Computed values

Compound, Space group, System, Theory, Remark, Result, experiment
Mo(110) (clean surface), -, "reaction [C6H5N]H* + MoCp2H2 → [C6H5N]MoH(C5H5)2* + H2 (MoCp2H2 = bis(cyclopentadienyl)dihydridomolybdenum) at a full inhibitor layer of aniline (bound by aniline → C6H6N* + ½ H2; 2.6 per nm²), 1.54 nm² cell", optB88-vdW//r2SCAN+rVV10, "not checked against measurements; from a constrained structure, not a true saddle", transition-state energy referenced to the reactants at infinite separation 2.48 eV; activation barrier relative to the adsorbed state 3.33 eV, -
3C-SiC, F-43m, Re_Si defect, DFT-HSE06, "spin-orbit coupling matters here, and is left out; less sure for a partly filled d or f shell", E(+/2+) - E_VBM 0.32 eV; E_CBM - E(+/2+) 1.91 eV; E(0/+) - E_VBM 2.07 eV; E_CBM - E(0/+) 0.16 eV, -
Si, -, "Cu_Si defect, net spin 0 μB at charge -1 and 1 μB at charge -2", DD-r2SCAN, the spin is unsure, E(2-/-) - E_VBM 0.93 eV; E_CBM - E(2-/-) 0.22 eV, "Si (Fd-3m): defect level below the conduction band = 0.16 eV (for Cu, double acceptor, substitutional)"
L12 Al3Sc, Pm-3m, Mo_Sc defect, RPBE, not checked against measurements, "principal value of the isotropic elastic dipole tensor, P (positive = expansive) -5.5 eV", -